Simulation summary

crystal  space group  case  theory  remark  density of states within about 0.4 eV of the Fermi level [states/eV per atom]
HfTa2NbC4  Cmmm  -  r2SCAN+rVV10  -  0.292
Y5Si3  P63/mcm  Bi-on-Si substitution (Bi_Si), 16.7% Bi substitution  DFT (r2SCAN)  -  0.577
In3AlGa2As3Sb3  P31m  -  DFT (r2SCAN)  -  0.078
TaWMoN3  P3m1  neutral Mo-on-W antisite, 24-atom cell  DFT-PBE  -  0.468
HgIn  R-3m  biaxially strained by +2.4% in the (0001) plane  DFT (r2SCAN)  -  0.405
Ag6InSn  P4/mmm  -  DFT-PBE  doubtful: the k-mesh, or the interpolation on it, may be too coarse  0.255
NiSc  P4/mmm  under +3% of biaxial strain in the (001) plane  rev-vdW-DF2  -  0.719
HfZr2TiN4  Pmm2  neutral N vacancy (V_N) (site 3 of 4), 32-site supercell  DFT (r2SCAN)  -  0.375